Simulation summary

crystal	symmetry	theory	formation energy [eV/atom]
ordered W$_{0.75}$Mo$_{1.25}$Ta	Imm2	r2SCAN	-0.12